Calculated properties

uncovered (0001) surface of beta-phase Si3N4, etch step *NH2 + *NH → *N + NH3(g) (NH3 forming from NH2 and a neighbouring NH; once the site has reacted with 3 HBr), periodic slab with a lateral area of 1.50 nm² by r2SCAN+rVV10 (remark: the initial surface may have a lower form; the surface is metastable, as it has a lower form) → zero-point correction to the activation barrier -0.11 eV, zero-point correction to the reaction energy (to the separated products) -0.13 eV
H/Ge(111) at a coverage of one H on every top-layer Ge atom, etch step (*Ge)GeHCl2 + HF(g) + H2O(g) → *GeH + GeHCl2F(g) + H2O(g) (HF breaking the last Ge-Ge back bond, with H2O as the proton's relay), periodic slab with a lateral area of 1.25 nm² by r2SCAN+rVV10 → zero-point correction to the activation barrier (from the adsorbed state) 0.00 eV, zero-point correction to the transition-state energy (relative to the separated reactants) 0.16 eV, zero-point correction to the co-adsorption energy of both molecules before reaction 0.16 eV, zero-point correction to the reaction energy (from the separated reactants to the separated products) 0.00 eV
(100) silicon with a 2×1 dimer reconstruction and every dimer atom singly F-terminated, etch step (*Si)2SiF2 + Br2(g) → (*Si)SiBrF2 + *SiBr (Br2 breaking the Si-Si back bond; once the site has reacted with 1 F2), periodic slab with a lateral area of 1.18 nm² by r2SCAN+rVV10 → zero-point correction to the activation barrier (from the adsorbed state) -0.01 eV, zero-point correction to the transition-state energy (relative to the separated reactants) 0.00 eV, zero-point correction to the adsorption energy before reaction 0.01 eV, zero-point correction to the reaction energy (from the separated reactants to the product) 0.03 eV
dehydroxylated α-quartz SiO2(0001) with siloxane bridges, etch step (*O)2SiF2 + HF(g) + H2O(g) → (*O)SiF3 + *OH + H2O(g) (HF breaking the Si-O back bond, with H2O as the proton's relay; once the site has reacted with 2 HF), periodic slab with a lateral area of 1.44 nm² by r2SCAN+rVV10 → zero-point correction to the activation barrier (from the adsorbed state) 0.04 eV, zero-point correction to the transition-state energy (relative to the separated reactants) 0.21 eV, zero-point correction to the co-adsorption energy of both molecules before reaction 0.16 eV, zero-point correction to the reaction energy (from the separated reactants to the separated products) 0.09 eV
TiN(100) surface, no adsorbates or surface termination groups, reaction AlEt3 → AlEt2* + Et* (dissociative adsorption), 1.16 nm² slab cell by r2SCAN+rVV10 → zero-point correction to the activation barrier (from the adsorbed state) -0.04 eV, zero-point correction to the transition-state energy (relative to the separated reactants) -0.03 eV, zero-point correction to the adsorption energy before reaction 0.01 eV, zero-point correction to the reaction energy (from the separated reactants to the product) -0.01 eV
clean AlN(10-10), reaction N2H4(g) → NH2* + NH2* (dissociative adsorption; NH2 goes to the Al atom and NH2 to the N atom) at two top atoms that face each other across a trough (bare Al and bare N), 1.23 nm² cell by r2SCAN+rVV10 → zero-point correction to the activation barrier (from the adsorbed state) -0.16 eV, zero-point correction to the transition-state energy (relative to the separated reactants) -0.08 eV, zero-point correction to the adsorption energy before reaction 0.07 eV, zero-point correction to the reaction energy (from the separated reactants to the product) 0.03 eV
clean InAs(001)-β2(2×4), reaction PH2C(CH3)3(g) → PHC(CH3)3* + H* (dissociative adsorption) at the two atoms of one dimer (bare As and bare As), the dimer is a top one, 2.96 nm² cell by r2SCAN+rVV10 (remark: the adsorbed state is at another site) → zero-point correction to the activation barrier (from the adsorbed state) -0.12 eV, zero-point correction to the adsorption energy before reaction 0.02 eV
hydroxylated rutile SnO2(110) at terminal and bridging OH coverages of 4.7 and 4.7 per nm², reaction O-H* + Si2Cl6 → O-Si(SiCl3)Cl2* + HCl (first ligand exchange; SiCl3 = trichlorosilyl), 1.29 nm² slab cell by r2SCAN+rVV10 (remark: sensitive to the slab's thickness) → zero-point correction to the activation barrier (from the adsorbed state) 0.00 eV, zero-point correction to the transition-state energy (relative to the separated reactants) 0.02 eV, zero-point correction to the adsorption energy before reaction 0.02 eV, zero-point correction to the reaction energy (from the separated reactants to the separated products) -0.12 eV